PtRu(11-20) in R-3m, rhombohedral, 8.1 Å film; r2SCAN+rVV10; density of states within about 0.2 eV of the Fermi level: 1.532 states/eV per atom
InZnAg2(100) in I4/mmm, tetragonal, 8.3 Å film; DFT (PBEsol); density of states within about 0.2 eV of the Fermi level: 0.366 states/eV per atom
Sn3Rh2RuMg3 in P-62m, hexagonal; r2SCAN meta-GGA (remark: doubtful); density of states within about 0.2 eV of the Fermi level: 0.391 states/eV per atom
AlMnV4(110) in P4/mmm, tetragonal, 4.2 Å film; r2SCAN meta-GGA; density of states within about 0.2 eV of the Fermi level: 1.558 states/eV per atom
InAg4Au(010) in Cmmm, orthorhombic, 12.5 Å film; r2SCAN+D3(BJ)+SOC (remark: doubtful); density of states within about 0.2 eV of the Fermi level: 0.265 states/eV per atom
Au2Ag3Zn6, (001) film, about 10 Å thick (on the ordered crystal's own axes); r2SCAN meta-GGA (remark: doubtful); density of states within about 0.2 eV of the Fermi level: 0.275 states/eV per atom
FeHfGe(001) in I4/mmm, tetragonal, 13.1 Å film; optB86b-vdW; density of states within about 0.2 eV of the Fermi level: 0.734 states/eV per atom; spin polarisation near the Fermi level: 6.77 %; largest spin moment on one atom: 1.719 μB
AgBaF6(010) in C2/m, monoclinic, 3.8 Å film; DFT (PBEsol); density of states within about 0.2 eV of the Fermi level: 0.351 states/eV per atom
Re4YSi2(001) in P42/mnm, tetragonal, 6.2 Å film; SG4; density of states within about 0.2 eV of the Fermi level: 0.724 states/eV per atom
Ga3FeMg2(10-10) in P63/mmc, hexagonal, 4.5 Å film; HSE06 hybrid DFT; density of states within about 0.2 eV of the Fermi level: 0.301 states/eV per atom; largest spin moment on one atom: 3.062 μB
MgCu2O3 in Pmmn, (010) surface, 18.7 Å film; LDA+U; density of states within about 0.2 eV of the Fermi level: 0.435 states/eV per atom
PtVB(001) in Cmcm, orthorhombic, 7.3 Å film; DFT (PBEsol); density of states within about 0.2 eV of the Fermi level: 0.816 states/eV per atom
Au4ScCa in P4/mmm, tetragonal; HSE06 hybrid DFT; density of states within about 0.2 eV of the Fermi level: 0.391 states/eV per atom
Rh5Y4Sr(110) in P4/mmm, tetragonal, 7.2 Å film; r2SCAN meta-GGA (remark: doubtful); density of states within about 0.2 eV of the Fermi level: 0.664 states/eV per atom
Pt2Rh(001) in I41/amd, tetragonal, 5.8 Å film; WC; density of states within about 0.2 eV of the Fermi level: 1.976 states/eV per atom
Ir3Se2Te4(110) in C2/m, monoclinic, 7.7 Å film; DFT-LDA; density of states within about 0.2 eV of the Fermi level: 0.585 states/eV per atom
Hf2TaS4Se2 in C2/m, sheet, 4 layers; HSE06+D3(BJ); density of states within about 0.2 eV of the Fermi level: 0.264 states/eV per atom
Zn3NiPt(001) in C2/c, monoclinic, 8.6 Å film; DFT (PBEsol); density of states within about 0.2 eV of the Fermi level: 0.401 states/eV per atom
Ga2Ti2Mg(100) in P4/mbm, tetragonal, 3.5 Å film; r2SCAN meta-GGA; density of states within about 0.2 eV of the Fermi level: 1.355 states/eV per atom
CaCuAs in I41md; r2SCAN-L; density of states within about 0.2 eV of the Fermi level: 0.264 states/eV per atom
Co2WTi3(110) in P4/mmm, tetragonal, 8.6 Å film; r2SCAN+rVV10; density of states within about 0.2 eV of the Fermi level: 0.938 states/eV per atom
CuCoRu2(11-20) in P-6m2, hexagonal, 5.2 Å film; DFT (PBEsol); density of states within about 0.2 eV of the Fermi level: 1.353 states/eV per atom; spin polarisation near the Fermi level: -6.39 %; largest spin moment on one atom: 1.541 μB
Ni2PdSc3(110) in P4/mmm, tetragonal, 8.9 Å film; r2SCAN meta-GGA; density of states within about 0.2 eV of the Fermi level: 0.613 states/eV per atom
Y2FeC2 in C2/m, (001) surface, 11.3 Å film; DFT (PBEsol); density of states within about 0.2 eV of the Fermi level: 0.694 states/eV per atom; spin polarisation near the Fermi level: 13.19 %; largest spin moment on one atom: 0.637 μB
In5ZnMg4(100) in P-1, triclinic, 10.1 Å film; r2SCAN meta-GGA; density of states within about 0.2 eV of the Fermi level: 0.353 states/eV per atom
ZrScMg(100) in P4/nmm, tetragonal, 8.0 Å film; r2SCAN meta-GGA; density of states within about 0.2 eV of the Fermi level: 1.225 states/eV per atom
Cr2W6V3(110) in C2/m, monoclinic, 4.2 Å film; r2SCAN+rVV10; density of states within about 0.2 eV of the Fermi level: 1.152 states/eV per atom
Mo2P3As(010) in Cm, monoclinic, 4.7 Å film; BEEF-vdW; density of states within about 0.2 eV of the Fermi level: 0.667 states/eV per atom
AlNiCa(010) in Pbcm, orthorhombic, 3.7 Å film; r2SCAN meta-GGA; density of states within about 0.2 eV of the Fermi level: 0.653 states/eV per atom
Fe5Mn2(001) in P-1, triclinic, 12.3 Å film; DFT (PBEsol); density of states within about 0.2 eV of the Fermi level: 1.214 states/eV per atom; largest spin moment on one atom: 3.616 μB
Ba2Al in C2/m, (010) surface, 9.1 Å film; DFT (PBEsol); density of states within about 0.2 eV of the Fermi level: 1.128 states/eV per atom
Fe6Ge2P in P-62m, (10-10) surface, 21.8 Å film; r2SCAN+rVV10; density of states within about 0.2 eV of the Fermi level: 0.498 states/eV per atom; spin polarisation near the Fermi level: -35.42 %; largest spin moment on one atom: 2.888 μB